Compound & Symmetry & Case & Functional & Remark & Result \\
\hline
monoclinic zirconia & - & complex formed by a Cl substitutional on O and a Hf substitutional on Zr, charge 0, spin 1/2, on the O site with 3 Zr at a mean 2.09 Å, about C1 symmetry, nucleus: Zr with 7 O at 2.06 to 2.29 Å, 5.58 Å from the atom with the most spin & r²SCAN on HSE06 geometries & not checked against measurements & ⁹¹Zr quadrupole coupling constant C$_Q$ -25.7 MHz \\
ordered Hf$_{0.5}$Zr$_{0.5}$O$_2$ & Pc, #7 & complex formed by a La substitutional on Hf and a Si substitutional on Hf, polar orthorhombic phase, Hf and Zr in alternate (001) planes, charge 0, spin 1/2, about C1 symmetry, nucleus: Zr with 7 O at 2.06 to 2.33 Å, 2.17 Å from the atom with the most spin & HSE06 hybrid DFT & a lower, rearranged state exists & ⁹¹Zr quadrupole coupling constant C$_Q$ 34.3 MHz; η 0.44; ∫(ρ↑ − ρ↓) dV over the atom's Voronoi cell 0.003 electrons; spin-up minus spin-down p occupation in the atom's PAW sphere 0.001 electrons \\